DFT results

r²SCAN predicts that a neutral Te-on-Pb antisite defect (Te_Pb) (site 2 of 3) in monoclinic SnPb5Te6 [P2/m] (simulation box of 24 atoms) has a mean outward shift of the defect site's first shell of neighbours of -0.030 Å and a largest shift of a host atom of 0.283 Å.